Calculated properties

rev-vdW-DF2 predicts that the point defect Co(C) (site 1 of 2) in graphite (C) (P6₃/mmc) (3.57% Co doping) has a reflectance at 589 nm of 27.04 %, a refractive index at 589 nm of 2.634, an extinction coefficient at 589 nm of 1.112 and a refractive index at 193 nm of 0.978.
DFT (PBEsol) gives Mg₂InCuAl₃Ge₂ (Amm2) a reflectance at 589 nm of 72.92 %, a refractive index at 589 nm of 3.177, an extinction coefficient at 589 nm of 5.429, a refractive index at 193 nm of 0.383 and an extinction coefficient at 193 nm of 2.171.